Calculated properties

An O atom (of a hydroxyl; neighbours Zn at 2.01 Å (which has 5 O), In at 2.14 Å (5 O); H at 0.979 Å; 0.98 Å from the defect) at an O vacancy holding two H (charge +2; as one H on metal and a hydroxyl; the missing O was bonded to 2 In and 1 Ga; nearest metals Ga at 1.8 Å, In at 2.4 Å, Zn at 2.9 Å, In at 3.0 Å and In at 3.7 Å) in amorphous InGaZnO4 cooled from the melt at 270 K/ps was studied in HSE06 on r2SCAN geometries (remark: such values missed their lab check; a learned potential made the glass), where its C_Q (e²qQ/h) of ¹⁷O equals -5.74 MHz and its electric-field-gradient (EFG) asymmetry η equals 0.78.